DFT results

[r2SCAN meta-GGA] NaAlGeO4 in Pna2_1: ρ = 3.21 g/cm³, E_compound − E_competing phases = 9 meV/atom, cohesion energy = 5.27 eV per atom